DFT results

Formula, Symmetry, Method, Density of states within about 0.2 eV of the Fermi level [states/eV per atom], Shear modulus (Hill average) [GPa], Young's modulus (Hill average) [GPa], Elastic constant C11 [GPa], Elastic constant C12 [GPa], Elastic constant C13 [GPa]
RuZn2Ga, P63/mmc, GGA-PBEsol, 0.444, 45.15, 121.9, 228.9, 131.3, 78.90